zinc-blende Si0.5Ge0.5 in F-43m, no. 216, Si vacancy paired with P replacing Ge, an ordered alloy, charge -1, C3v symmetry | HSE06 at r2SCAN's lattice (remark: the ground state's spin is unsure; another spin is lower in r2SCAN) | average P–Si bond length (3 bonds of the defect P, 64-site supercell, single k-point) 2.304 Å